DFT results

With HSE06 on r2SCAN geometries, we obtain for an O atom (neighbours Zn at 1.91 Å (which has 4 O), Zn at 1.93 Å (5 O), In at 2.10 Å (5 O); 3.64 Å from the defect) at an O vacancy holding one H (charge +1; as H on metal; the missing O was bonded to 2 In, 1 Ga and 1 Zn; nearest metals In at 2.1 Å, Zn at 2.2 Å, Ga at 2.2 Å, In at 2.8 Å and Ga at 3.3 Å) in melt-quenched amorphous InGaZnO₄ (quench rate 3 K/ps) (remark: such values missed their lab check; a learned potential made the glass; includes a lasting rearrangement of the glass; the sign means little, as η is near 1) a NQCC C_Q for ¹⁷O of 3.86 MHz and a ηQ of 0.95.